crystal; case; method; remark; carbon-13 contact hyperfine coupling [MHz]; dipolar ¹³C hyperfine coupling constant T (A∥ = a_iso + 2T) [MHz]; spin density integrated over the atom's Voronoi cell [electrons]
3C-SiC; hydrogen interstitial, 3C polytype, charge 0, spin 1/2, about Cs symmetry, nucleus: C with 4 Si at 1.88 to 1.89 Å, 3.56 Å from the atom with the most spin, mean of 3 alike; DD-PBE0 on HSE06 geometries; "this charge is never the stable one; the cell is far too small for this state"; 22.8; 0.08; 0.004